crystal & symmetry & theory & result \\
\hline
F5FrNiPd & Imma, No. 74 & r²SCAN+U & electron mass parallel to the c-axis 1.8 m_e; electron effective mass along the b axis 3.0 m_e \\
FeSc2Zn & P4/mmm, No. 123 & r2SCAN & nearest-neighbour Sc–Fe distance 2.80 angstrom; nearest-neighbour Sc–Zn distance 2.89 angstrom \\